crystal & symmetry & system & functional & minimum band offset relative to cubic SiC at the most stable surface (HSE06) [eV] \\
\hline
orthorhombic magnesium niobate (MgNb$_{2}$O$_{6}$) & No. 60 & (010) facet & band alignment (HSE06, as a correction to r2SCAN) & 1.13 \\